With DFT-r2SCAN, we obtain for tetragonal Ba2Pt3CuSn4 (space group P-4m2, no. 115) (at a pressure of 0.5 GPa) a density of states within about 0.2 eV of the Fermi level of 0.472 states/eV per atom.

With DFT-PBEsol, we obtain for MgPd5Zn2 (space group I4/mmm) a density of states within about 0.2 eV of the Fermi level of 0.184 states/eV per atom, a shear modulus (Hill average) of 57.89 GPa, a Young's modulus (Hill average) of 154.7 GPa, an elastic constant C11 of 233.9 GPa, an elastic constant C12 of 93.90 GPa and an elastic constant C13 of 144.4 GPa.